Calculations on rhombohedral AgLaO2 (R-3m) with r2SCAN meta-GGA yield a formation energy of -2.37 eV/atom.
Calculations on NdRhSi (P4/nmm) with r2SCAN meta-GGA yield a formation energy of -1.01 eV/atom.
With r2SCAN+rVV10, we obtain for triclinic AlSrH4I (P-1) a formation energy of -0.61 eV/atom.
With r2SCAN meta-GGA, we obtain for MgAlF5 (C2/c) a formation energy of -3.81 eV/atom.
Calculations on tetragonal ScPa9 (P4/nmm) with DFT (PBEsol) yield a formation energy of 0.04 eV/atom.
Calculations on Nd2Ru2SnC (Immm) with r2SCAN meta-GGA yield a formation energy of -0.45 eV/atom.
With r2SCAN meta-GGA, we obtain for hexagonal Zn2Ni3Sr (P6/mmm) a formation energy of -0.19 eV/atom.
Calculations on trigonal ThK2P2 (P-3m1) with r2SCAN+rVV10 yield a formation energy of -0.90 eV/atom.
With r2SCAN meta-GGA, we obtain for MgPdPt (Cmmm) a formation energy of -0.63 eV/atom.
Calculations on tetragonal TcYSi (P4/nmm) with r2SCAN meta-GGA yield a formation energy of -0.62 eV/atom.
With r2SCAN+rVV10, we obtain for CuGeI3 (Pm) a formation energy of -0.22 eV/atom.
With r2SCAN meta-GGA, we obtain for tetragonal Pt4LaB4 (P42/n) a formation energy of -0.56 eV/atom.